GGA-PBE predicts that YCuAs2 (100) (P4/nmm, tetragonal) (5.8 Å slab) has a theoretical bandgap of 0.0 eV.

Experimentally, bulk CuGaSe2 (I-42d) has a band gap of 1.63 eV. GGA-PBE predicts that chalcopyrite CuGaSe2 (110) (I-42d, tetragonal) (7.8 Å slab) has a theoretical bandgap of 1.2 eV.

When bulk HfSe2 (P-3m1) is measured, the band gap is 1.1 eV. rev-vdW-DF2 predicts that a two-dimensional crystal of CdI2-type HfSe2 (thickness of 5 layers) has a theoretical bandgap of 0.3 eV.

As measured, bulk AlAs (F-43m) has a band gap of 2.16 eV (298 K). GGA-PBEsol predicts that wurtzite AlAs (11-20) (P63mc, hexagonal) (6.1 Å slab) has a theoretical bandgap of 1.0 eV.

r²SCAN gives the (010) surface of Cd3SeTe2 (Imm2) (13.5 Å film) a theoretical bandgap of 1.5 eV.

In the lab, bulk SiC (2H, P63mc) shows a band gap of 3.3 eV (298 K, indirect, approximate). HSEsol predicts that 2H-SiC (11-20) (film thickness: 10.8 Å, termination: H) has a theoretical bandgap of 3.6 eV.

As measured, InSe (R3m) has a band gap of 1.32 eV (rhombohedral, indirect). HSE predicts that gamma-InSe (R3m) has a theoretical bandgap of 1.0 eV.

In the lab, bulk Sb2Se3 (phase not stated) shows a band gap of 1.2 eV (direct, approximate value). DFT-LDA predicts that a two-dimensional crystal of rhombohedral Sb2Se3 (thickness of 2 layers) has a theoretical bandgap of 0.2 eV.

HSE06@PBE gives a two-dimensional crystal of Mg4H2O5 (P-3m1, trigonal) (thickness of 2 layers) a theoretical bandgap of 4.2 eV.

GGA-PBE gives AlVC2 (P3m1, trigonal) a theoretical bandgap of 0.0 eV.

Measurements on GaAs (F-43m) find a band gap of 1.4 eV (cubic, 298 K). r²SCAN gives zinc-blende GaAs (F-43m, cubic) a theoretical bandgap of 1.0 eV.

PBE+D3(BJ) gives In5GaTe2Se4 (Cm, monoclinic) (remark: doubtful: the gap is so narrow that the bands may be crossed or inverted) a theoretical bandgap of 0.1 eV.